Task: estimate the LDA+U result for orthorhombic MgVO₂ (space group Pmmn).
Answer: twist of the spin spiral, by the generalised Bloch theorem 0 ° per nm

Q: What does r2SCAN meta-GGA give for orthorhombic Fe₂Ga₂Ge₃ (space group C222) (remark: the magnetic order is undecided)?
A: The largest atomic moment is 2.79 μB, the magnetisation is 0.48 T, the size of the spin polarisation at Fermi level is 33 % and the lead of parallel spins over the best other order is 0.0 meV per magnetic atom.

Task: estimate the r2SCAN+rVV10 result for monoclinic YSn₂TaN₄ (space group C2/c).
Answer: density 6.27 g/cm³, energy above competing phases 232 meV/atom and cohesive energy 5.60 eV/atom

Task: estimate the r2SCAN+U+rVV10 result for hexagonal MnFeO₂(OH) (space group P6₃mc).
Answer: density 4.04 g/cm³ and energy above competing phases 71 meV/atom

Task: estimate the HSE06 hybrid DFT result for hexagonal AuCrS₂ (space group P6₃/mmc).
Answer: largest atomic moment 2.83 μB, magnetisation 0.00 T and lead of parallel spins over the best other order -5 meV per magnetic atom

Q: What does r2SCAN meta-GGA give for hexagonal ordered Hf₀.₅Ti₀.₅B₂ (space group P6/mmm)?
A: The volume is 9.2 Å³ per atom.

Q: What does r2SCAN+rVV10 give for orthorhombic Y₂PtSe₅ (space group Pbam)?
A: The volume is 22.1 Å³ per atom.

Task: estimate the r2SCAN+U result for orthorhombic LuCuO₃ (space group Pnma).
Answer: mean linear thermal expansion at 300 K in the full quasi-harmonic approximation by r2SCAN+U 9.3 10⁻⁶/K, share of the positive part of the expansion at 300 K that modes with a negative Grüneisen parameter cancel, by r2SCAN+U 0.00 %, lowest thermal expansion in any direction at 300 K by r2SCAN+U 3.4 10⁻⁶/K and highest thermal expansion in any direction at 300 K by r2SCAN+U 12.2 10⁻⁶/K

Task: estimate the r2SCAN meta-GGA result for orthorhombic Eu₃Hf₃Sb₄ (space group Pmma).
Answer: volume 31.8 Å³ per atom

Q: What does r2SCAN+rVV10 give for tetragonal LaHfSbO₅ (space group P-4)?
A: The volume is 14.4 Å³ per atom.

Q: What does r2SCAN meta-GGA give for the (11-20) surface of BaIn2Ge6As2 (space group P63/mmc)?
A: The work function is 4.15 eV.

Q: What does r2SCAN meta-GGA give for the (1 1 0) face of cubic titanium monohydride (space group Fm-3m)?
A: The surface energy is 1.94 J/m².